First-principles data

[ωB97M-V//ωB97X-D3(BJ)] the gas-phase dissociation W(C2H4)(CO)5⁻ → W(CO)5⁻ + C2H4 (remark: not checked against measurements; the ion is at best metastable): ΔE_diss(0 K) = -0.30 eV
[ωB97M-V//ωB97X-D3(BJ)] gas-phase dissociation RhMe(CO)3⁺ → Rh(CO)3⁺ + CH3 (remark: not checked against measurements): ΔE_diss(0 K) = 1.64 eV
[ωB97M-V//ωB97X-D3(BJ)] splitting of a free, rearranged RuH2F2⁺ ion into neutral RuH2F and a singly charged fluorine cation (remark: not checked against measurements; a species has a lower, rearranged form): ΔE_diss(0 K) = 13.14 eV
[ωB97M-V//ωB97X-D3(BJ)] gas-phase dissociation SiMe2(NHtBu)⁺ → SiMe(NHtBu) + CH3⁺ (remark: not checked against measurements): ΔE_diss(0 K) = 6.37 eV
[ωB97M-V//ωB97X-D3(BJ)] gas-phase dissociation AlH2(iBu)⁻ → AlH2 + iBu⁻ (remark: not checked against measurements): ΔE_diss(0 K) = 3.46 eV
[ωB97M-V//ωB97X-D3(BJ)] OsOF⁺ → OsO⁺ + F (gas phase) (remark: not checked against measurements; a ground state's spin is unsure; spin-contaminated): ΔE_diss(0 K) = 4.85 eV
[ωB97M-V//ωB97X-D3(BJ)] gas-phase dissociation InMe(NEtMe)⁺ → In(NEtMe) + CH3⁺ (remark: not checked against measurements): ΔE_diss(0 K) = 4.67 eV
[ωB97M-V//ωB97X-D3(BJ)] gas-phase dissociation CF3CHFCHF2⁻ (much stretched) → CHF2CFCF3⁻ + H, parent molecule: 1,1,1,2,3,3-hexafluoropropane (remark: not checked against measurements): ΔE_diss(0 K) = 1.99 eV